| formula | case | theory | remark | result |
|---|---|---|---|---|
| amorphous In-Zn-O with In:Zn = 5:1 | O atom (bonded to 3 In and 1 Zn; 2.80 Å from the defect) at an O vacancy (charge 0; the missing O was bonded to 2 In and 1 Zn; nearest metals Zn at 1.7 Å, In at 2.1 Å, In at 2.5 Å, Zn at 2.7 Å and In at 3.0 Å) | LAK on r²SCAN geometries | such values missed their lab check; a learned potential made the glass; it may ionize in a larger cell; the sign means little, as η is near 1 | ¹⁷O NMR quadrupolar coupling parameter C_Q -1.70 MHz |
| amorphous InGaZnO_x (In/Ga/Zn molar ratio 2/1/3) | O atom (neighbours Ga at 1.87 Å (which has 4 O), Zn at 1.96 Å (4 O), In at 2.12 Å (5 O), Zn at 2.20 Å (5 O); 2.83 Å from the defect) at an O vacancy holding one H (charge +1; as H on metal; the missing O was bonded to 2 In and 1 Ga; nearest metals In at 2.1 Å, In at 2.3 Å, Ga at 2.7 Å, Zn at 3.0 Å and Ga at 3.2 Å) | LAK on r²SCAN geometries | such values missed their lab check; a learned potential made the glass; includes a lasting rearrangement of the glass | ¹⁷O NMR quadrupolar coupling parameter C_Q -3.81 MHz; asymmetry ηQ of the quadrupole coupling tensor 0.84 |